Computed values

Compound; Case; Theory; Remark; Result
Ru(0001)-(2×2) with 0.25 ML of O in hcp sites; Si atom (bonded to C and 3 Cl) of intact adsorbed SiMeCl3, coverage 0.99 per nm²; PBEsol ΔSCF on r2SCAN+rVV10 geometries; "not checked against measurements; at best metastable, as a reacted form is lower"; core-level Si 2p3/2 binding-energy shift (relative to Si bonded to C and 3 Cl in gaseous SiMeCl3, after adding the adsorbate-free surface's work function) -1.15 eV
hydroxylated (0001) surface of wurtzite ZnO with 5.6 bridging OH groups per nm²; Si atom (bonded to H and 3 Cl, and to O of the surface) of intact adsorbed SiHCl3, coverage 0.92 per nm²; HSE06 ΔSCF on r2SCAN+rVV10 geometries; "not checked against measurements; the slab has an unscreened polarization field; at best metastable, as a reacted form is lower; a bond of the surface opens"; Si 2p3/2 core-electron binding energy shift (ΔCEBE) from Si attached to H and 3 Cl in gaseous SiHCl3 -3.36 eV
pristine GaN (10-10) facet; "Si atom (in C6H16NSi; bonded to 2 H and N, and to N of the surface) of reacted SiH3(NiPr2) (split into C6H16NSi (on Ga and N) and H (on Ga)), coverage 1.01 per nm²"; HSE06 ΔSCF on r2SCAN+rVV10 geometries; "not checked against measurements; other products may be lower"; Si 2p3/2 XPS chemical shift vs. the Si atom bonded to 3 H and N in the free SiH3(NiPr2) molecule -0.14 eV
bare, unpassivated (001) surface of the C54 polymorph of TiSi2; "Si atom (in Br2Si; bonded to 2 Br, and to 2 Si and 2 Ti of the surface) of reacted SiBr4 (split into Br2Si (on Si and Ti) and 2 × Br (on Ti)), coverage 0.64 per nm²"; RPBE ΔSCF on r2SCAN+rVV10 geometries; "not checked against measurements; the thin slab distorts; the surface is metastable, as it has a lower form; other products may be lower"; XPS chemical shift of Si 2p3/2 vs. Si bonded to 4 Br in SiBr4(g) (adsorbate-free surface work function added) -5.54 eV